Simulation summary

Calculations on the reaction O-H* + Hf(NMe2)4 → O-Hf(NMe2)3* + HNMe2 (Hf(NMe2)4 = tetrakis(dimethylamido)hafnium) at a full inhibitor layer of 1-hexyne (bound by BuCCH + OH* → C6H9* + H2O; 5.0 per nm²) on non-crystalline HfO2 with 6.7 surface OH groups per square nanometer (1.19 nm² cell, gas at 10 Pa) with transition-state theory on r2SCAN+rVV10 (remark: not checked against measurements; from a constrained structure, not a true saddle; one patch of a glass that a learned potential made; the final products' energy is unknown; with estimated vibrations) yield a log10 of the net rate per site in s⁻¹, ignoring competing reactions (150 °C) of -61.2, a log10 of the net rate per site in s⁻¹, ignoring competing reactions (250 °C) of -50.5 and a log10 of the net rate per site in s⁻¹, ignoring competing reactions (350 °C) of -43.3.
With transition-state theory on r2SCAN+rVV10, we obtain for tricarbonyl(trimethylenemethane)ruthenium adsorbed on a full inhibitor layer of octylphosphonic acid (bound by OctPO3H2 + OH* → PC8H18O3* + H2O; 4.1 per nm²), less one molecule per cell, on non-crystalline SiO2 with 4.1 surface OH groups per square nanometer (1.45 nm² cell, gas at 10 Pa) (remark: not checked against measurements; one patch of a glass that a learned potential made; the reference layer relaxed to a lower form; the slab has a lower form; with estimated vibrations) a log10 of the equilibrium fractional coverage by the intact molecule, ignoring reactions (250 °C) of -9.1.
With transition-state theory on r2SCAN+rVV10, we obtain for the reaction Co(CO)3(NO) → O* + C3CoNO3* on bare Cu(111) (0.88 nm² cell, gas at 10 Pa) (remark: this method missed its lab check on sticking probabilities) a log10 of the prefactor of the reaction from the adsorbed state in s⁻¹ (250 °C) of 12.9, a log10 of the rate constant of the reaction from the adsorbed state in s⁻¹ (250 °C) of 6.6, a log10 of the reverse rate constant in s⁻¹ (250 °C) of -2.4 and a log10 of the forward rate per site in s⁻¹, ignoring the reverse reaction (250 °C) of 2.9.
With rev-vdW-DF2//r2SCAN+rVV10, we obtain for the reaction Hf(MeCp)2Me2 → C14H19Hf* + H* (by C-H scission, on the surface's metal atoms; Hf(MeCp)2Me2 = dimethylbis(methylcyclopentadienyl)hafnium) on bare TiN(100) (1.78 nm² cell) (remark: not checked against measurements; other bonds change too) a reaction energy (from the separated reactants to the adsorbed products, with the surface annealed) of -0.53 eV.
With transition-state theory on rev-vdW-DF2//r2SCAN+rVV10, we obtain for the reaction MoCl5 → MoCl4* + Cl* at a full inhibitor layer of aniline (bound by aniline → C6H6N* + ½ H2; 3.5 per nm²), less one molecule per cell, on (110)-oriented W with a (2×1) superstructure of O in threefold hollows (one O per two surface W atoms) (1.70 nm² cell, gas at 10 Pa) (remark: not checked against measurements; an unconfirmed saddle; its electronic state is in doubt; with estimated vibrations) a log10 of the rate constant of the reaction from the adsorbed state in s⁻¹ (400 °C) of 9.9.
Calculations on tetrakis(dimethylamido)hafnium adsorbed on a full inhibitor layer of benzenethiol (bound by PhSH → C6H5S* + ½ H2; 1.9 per nm²) on pristine Ru(0001) (1.57 nm² cell) with transition-state theory on rev-vdW-DF2//r2SCAN+rVV10 (remark: not checked against measurements; with estimated vibrations) yield a log10 of the rate constant of molecular desorption in s⁻¹ (150 °C) of 11.8.
Calculations on the reaction Si-H* + MoCl5 → Si-Cl* + MoHCl4 at a full inhibitor layer of butanethiol (bound by BuSH + NH2* → C4H9S* + NH3; 3.4 per nm²), less one molecule per cell, on dimerized Si(100)-(2×1) slab bearing one NH2 per dimer along one side of the row and one H per dimer along the other (1.18 nm² cell, gas at 10 Pa) with transition-state theory on optB88-vdW//r2SCAN+rVV10 (remark: not checked against measurements; with estimated vibrations) yield a log10 of the rate constant of desorption of the gaseous product in s⁻¹ (400 °C) of 13.1.
Calculations on the reaction Hf(NMe2)4 → Hf(NMe2)3* + NMe2* (Hf(NMe2)4 = tetrakis(dimethylamido)hafnium) at a full inhibitor layer of butanethiol (bound by BuSH → C4H9S* + ½ H2; 6.5 per nm²), less one molecule per cell, on clean NiAl(110) (0.92 nm² cell) with rev-vdW-DF2//r2SCAN+rVV10 (remark: not checked against measurements; a lower path may exist; a surface atom is drawn up, over an unknown barrier; an inhibitor lifts off the surface, over an unknown barrier; an unconfirmed saddle; includes a rearrangement of the surface; the inhibitors move aside, over an unknown barrier; the reference layer relaxed to a lower form) yield a transition-state energy (relative to the separated reactants) of 1.85 eV, an activation barrier (from the adsorbed state) of 2.59 eV and a shift of the transition-state energy by the inhibitor (inhibited less uninhibited surface, each at its best site) of 3.26 eV.
Calculations on the reaction HfCl4 → HfCl3* + Cl* at a full inhibitor layer of 3-hexyne (bound by hexyne + H* → C6H11*; 2.8 per nm²) on OH-covered wurtzite CoO(0001) (5.7 bridging OH/nm²) as a model for the native oxide on Co (1.40 nm² cell, gas at 10 Pa) with transition-state theory on rev-vdW-DF2//r2SCAN+rVV10 (remark: not checked against measurements; from a constrained structure, not a true saddle; in the adsorbed product the ligand only bridges to the surface; the product can fall back, so it assumes a further step that takes 1 s; the top may be a constrained point on the way into the layer; the top of the way in, as none of the reaction's own was located; this method nearly closes the oxide's gap; with estimated vibrations) yield a log10 of the net rate per site in s⁻¹, ignoring competing reactions (150 °C) of -8.8, a log10 of the net rate per site in s⁻¹, ignoring competing reactions (250 °C) of -9.6 and a log10 of the net rate per site in s⁻¹, ignoring competing reactions (350 °C) of -10.1.